Computed values

* GaAl2N2As (P3m1): rMS-RPBEl density of states within about 0.4 eV of the Fermi level 0.125 states/eV per atom
* YTaIr2Sb2 (Pmn21): r²SCAN lattice constant a 4.490 Å, lattice constant b 9.039 Å, lattice constant c 6.354 Å, density 11.56 g/cm³, mean distance to the nearest neighbour 2.637 Å, shortest distance between two atoms 2.500 Å
* α-As2Te3 (C2/m), V substituting for Te (site 1 of 3), 16.7% V: HSE06+D3(BJ) (remark: doubtful: the moment doesn't fit the electron count, so bands are partly filled on this k-mesh) theoretical gap between filled and empty levels 0.000 eV, net spin moment of the cell 1.434 μB, largest spin moment on one atom 1.817 μB
* HfTi2SiC4 (P3m1), (11-20) surface, 8.4 Å film: HISS ionization energy 4.39 eV
* WMo2VTe8 (P-6m2): PBEsol+DMFT largest lasting moment of a d shell in the paramagnet 0.788 μB, largest instantaneous moment of a d shell 2.011 μB
* Ir5RhAl6 (Cmmm), N_i[0] defect, 36-atom cell: r²SCAN largest shift of a host atom 0.241 Å
* CoAsTe (P213): r²SCAN hole mass (harmonic mean over directions) 0.333 m_e
* Zr6PdTe2 (P-62m): GGA-PBEsol bulk modulus 126 GPa
* NbAu2 (Cmcm), Pt_Au defect, 1 in 24: r²SCAN+SOC (remark: doubtful: it includes the strain energy of another functional's geometry) substitution energy -1.02 eV
* K2NaNbO4 (100) (I-4), 14.3 Å film: HSE12s (remark: doubtful: it includes the strain energy of another functional's geometry) surface energy 0.43 J/m2
* In2MnNiO6 (P21/c), (010) surface, 8.0 Å film: GGA-PBEsol surface energy 1.38 J/m2
* BaCu2AgIn (I4mm): SCAN+rVV10 (remark: doubtful: it includes the strain energy of another functional's geometry) energy of mixing from BaAg3In and BaCu3In in the I4mm structure -3.656 meV/atom
* TiPd2 (I4/mmm), Pd-site vanadium, 1 in 18: r²SCAN lattice constant a 3.236 Å, lattice constant c 8.755 Å, mean distance from the doped site to its 14 nearest neighbours 2.885 Å, change in volume per atom 0.369 %
* Mg14GaSn (Amm2), Mg_i[0] defect, 32-atom cell: mBEEF density of states within about 0.4 eV of the Fermi level 0.375 states/eV per atom
* BiSbSe3 (Pmn21), sheet, 1 layer: HSEsol (remark: doubtful) ionization energy 5.66 eV
* HfTaN2 (P-3m1), Sn_Hf defect, 1 in 9: AM05 density of states within about 0.4 eV of the Fermi level 0.355 states/eV per atom
* Sc9In3N2 (P-3m1), Bi_In defect (site 2 of 2), 1 in 6: r²SCAN substitution energy 0.32 eV
* α-MnS (Fm-3m): PET-OMat-S (machine-learned potential) bulk modulus 62 GPa; vs measured: bulk modulus 72 GPa
* Nb2Mo2CN3 (P2/m): HSEsol theoretical band gap 0.00 eV
* pyrochlore La2Sn2O7, Ca_La defect, 1 in 8: MACE-MPA-0 (machine-learned potential) substitution energy 2.15 eV
* fcc Pd, Ti_Pd defect, 1 in 27: HSE density of states within about 0.4 eV of the Fermi level 1.132 states/eV per atom
* Sc3GaAl2N6 (Pm), V_N[0] defect (site 6 of 6), 24-atom cell, from the pure elements: HSE (remark: doubtful: it includes the strain energy of another functional's geometry) formation energy 3.87 eV
* TiPt2Cu (110) (P4/mmm), 6.8 Å film: r²SCAN surface energy 1.56 J/m2
* rutile WO2 (P42/mnm), (101) surface, 4.7 Å film: PET-OMAD-S (machine-learned potential) surface energy 1.36 J/m2
* IrRh2In3, (010)-cut slab, about 13 Å thick ({110} on the underlying cubic axes): r²SCAN work function 4.67 eV
* CdZn2STe2 (C222): r²SCAN+SOC (remark: doubtful: it includes the strain energy of another functional's geometry) formation energy -0.47 eV/atom
* RhCo3Pt2 (10-10) (P-3m1), 4.6 Å film: r²SCAN work function 4.97 eV
* SrCu2GeS4 (P3221), neutral S interstitial, 24-atom cell, from the pure elements: GGA-PBEsol formation energy 0.82 eV
* WMo2O6 (001) (P42/mnm), 12.1 Å film: HSE work function 3.43 eV
* K2SrSnBr6 (R3), neutral Br vacancy (site 2 of 2), 30-atom cell, from the pure elements: HSE formation energy 3.36 eV
* sinoite (Si2N2O), Ru_Si defect, 12.5% Ru: r²SCAN theoretical gap between filled and empty levels 1.386 eV
* La6IrCoPt2 (R3): HSE12s density of states within about 0.4 eV of the Fermi level 0.660 states/eV per atom